Crystal  Space group  Theory  Result
FeRhPt2  P4/mmm  r²SCAN  mean interband ε2 from 800 to 2500 nm 47
RhNi3  C2/m, no. 12  r²SCAN  plasma frequency 6.07 eV; rms Fermi velocity 4.00 ×10⁵ m/s; resistivity times mean free path 6.40 ×10⁻¹⁶ Ω m²; lowest plasma frequency 5.40 eV; highest plasma frequency 6.64 eV; resistivity times mean free path along best axis 5.24 ×10⁻¹⁶ Ω m²
GaScBa2Se5  Cmc2_1, no. 36  r2SCAN+rVV10  mean Bader basin volume (Ba) 26.5 Å³; mean Bader basin volume (Sc) 11.1 Å³; mean Bader basin volume (Ga) 14.6 Å³; mean Bader basin volume (Se) 34.5 Å³
RhRuTa2  C2/m, no. 12  r²SCAN  interband ε2 (0.5 eV) 93; interband ε2 (0.75 eV) 64; interband ε2 (1 eV) 40; interband ε2 (1.25 eV) 31; interband ε2 (1.5 eV) 34; interband ε2 (2 eV) 28
C10H16N10S2Zn  C2/c, no. 15  r2SCAN+rVV10 shifted to the HSE06 gap  refractive index at 589 nm (along b) 1.58; refractive index at 589 nm (along a) 1.64; refractive index at 589 nm (perpendicular to the ab plane) 1.89
VLa2CaO6  P2_1/c, no. 14  r2SCAN+U  mean electron mass 2.80 electron masses
WFe2  Fd-3m  r²SCAN  permittivity at 633 nm (ε1) 10; permittivity at 633 nm (ε2) 31
NiRh2InC  P4/mmm  r²SCAN  field gradient Vzz (Ni) 2.97 ×10²¹ V/m²; field gradient's asymmetry (Ni) 0.00; quadrupole coupling size (Ni) 11.6 MHz; highest NQR line (Ni) 5.82 MHz; field gradient Vzz (Rh) 1.59 ×10²¹ V/m²; field gradient's asymmetry (Rh) 0.18